DFT results

AlB₇Zr₄ (P6̄m2) / r2SCAN+D3(BJ)-ATM (remark: doubtful: the cell and its end members may not have kept one structure) / ZrB₂–ZrAl₂ mixing energy (P6/mmm endmembers as reference) 159.7 meV/atom